We ran r2SCAN+rVV10 on triclinic Sc9Bi5O5 [P-1, No. 2] and found that its energy of formation is -2.2 eV/atom.
We ran the study of doping limits (r2SCAN+rVV10, against HSE06's band edges) on monoclinic In2SeS2 [Cm, No. 8] and found that its p-type doping limit above the valence-band top is 0.44 eV and its n-type doping limit below the conduction-band bottom is -0.50 eV.